compound & space group & theory & volume [Å³/atom] \\
\hline
ordered ZnTe$_{0.75}$Se$_{0.25}$ & P$\bar{4}$m2 & r2SCAN+rVV10 & 26.6 \\